Calculated properties

GaBN2 [Aem2], at 4 GPa / r2SCAN+rVV10 / cell volume per atom 9.9 Å³ per atom
Nb4Co3Ni3Cu2 [Pm] / PET-MAD-S 1.6 (machine-learned potential) / cell volume per atom 12.8 Å³ per atom
Ba2Al7Sn [P-4m2] / r2SCAN / cell volume per atom 24.6 Å³ per atom
C4H7BrINTe2 [Cc], +1% uniaxial strain along [001] / PBEsol / cell volume per atom 16.0 Å³ per atom